compound & space group & system & theory & remark & result \\
\hline
transition state of sulfur in-diffusion at the (111) surface of rhodium & - & 1.8 S atoms/nm², between its most stable site on the surface and that up to 2.15 Å deep & rev-vdW-DF2 & the saddle leads to a state with a displaced host atom & largest displacement of a host atom 1.76 Å; strain energy of the host lattice 3.07 eV \\
bixbyite In2O3 & Ia-3 & Ga on In's site, S6-symmetric In site, neutral & GGA-PBEsol & - & distance from Ga to O (the 6 nearest O) 2.05 Å; stretching force constant between Ga and O (the 6 nearest O) 1.5 eV/Å² \\
an isolated pair of neutral V and Cr atoms & - & lowest electronic state found, classical scattering by the repulsive part of the potential, by centre-of-mass energy & scalar-relativistic PBE0 & not checked against measurements & momentum-transfer cross section (at 100 eV) 2.75 Å²; momentum-transfer cross section (at 300 eV) 1.75 Å²; momentum-transfer cross section (at 1000 eV) 0.983 Å²; momentum-transfer cross section (at 3000 eV) 0.488 Å² \\
Ta$_{2}$N & P-3m1 & - & HSE & not checked against measurements & Fermi surface area summed over both spins 30.6 Å⁻²; mean Fermi velocity 9.21 ×10⁵ m/s; density of states at the Fermi level 0.303 states/(eV atom) \\
diamond-cubic Ge & Fd-3m & $\mathrm{H_{i}}$-$\mathrm{O_{i}}$, at the measured lattice, charge +1, C2 symmetry, local vibrational mode: the 5th highest of 5 & r²SCAN & - & share of the mode's kinetic energy (on the defect's H) 0.39; share of the mode's kinetic energy (on a nearby Ge, the highest in share of 4 such) 0.12; share of the mode's kinetic energy (on a nearby Ge, the 2nd highest in share of 4 such) 0.12; share of the mode's kinetic energy (on a nearby Ge, the 3rd highest in share of 4 such) 0.06; share of the mode's kinetic energy (on a nearby Ge, the 4th highest in share of 4 such) 0.06; share of the mode's kinetic energy (on a Ge 1.90 Å from the defect's O, the higher in share of 2 such) 0.03 \\
m-HfO$_{2}$ & - & $\mathrm{Ti_{Hf}}$ defect, neutral, 1e20 defects/cm³, 300 K, relaxation-time approximation & PBEsol (partly with r²SCAN force constants) + T-matrix and Boltzmann transport & the same calculation in r2SCAN missed its lab check; the host's anharmonic force constants fit less well than usual & phonon frequency (below which 50% of the heat is carried) 2.2 THz; phonon mean free path (below which 50% of the heat is carried) 42 nm \\
the reaction SiH2Cl* → SiH2* + Cl* on Ir(111) & - & - & harmonic transition-state theory on rev-vdW-DF2 & this method missed its lab check on barriers; further bonds break past the saddle & log10 of the forward rate constant in s⁻¹ (200 °C) 9.1; log10 of the forward rate constant in s⁻¹ (300 °C) 9.8; log10 of the forward rate constant in s⁻¹ (400 °C) 10.2; log10 of the backward rate constant in s⁻¹ (300 °C, per site at unit coverages) 7.3 \\
an isolated pair of neutral Ti atoms & - & lowest electronic state found, relative to the separate atoms & scalar-relativistic LDA & not checked against measurements & interaction energy (0.2 Å apart) 9201.9 eV; interaction energy (0.25 Å apart) 5753.8 eV; interaction energy (0.3 Å apart) 3749.5 eV; interaction energy (0.35 Å apart) 2517.3 eV; interaction energy (0.4 Å apart) 1746.6 eV; interaction energy (0.45 Å apart) 1255.9 eV \\